Simulation summary

tetragonal (P42/nmc) HfO2 with Ag on 6.25% of the cation sites and compensating vacancies on 4.69% of the O sites, stress-free, one quasi-random Hf30Ag2O61 cell by r2SCAN+rVV10 (remark: the tetragonal cell is distorted, and is tetragonal only on average) → mean net Bader charge of Ag 0.68 e, mean net Bader charge of Hf 2.73 e, mean net Bader charge of O -1.36 e